Calculated properties

1. MnNi7 (Cmmm, #65), using the MnPd7 cell parameters: WC density of states within about 0.2 eV of the Fermi level 1.656 states/eV per atom, spin polarisation near the Fermi level -76.03 %, largest spin moment on one atom 3.702 μB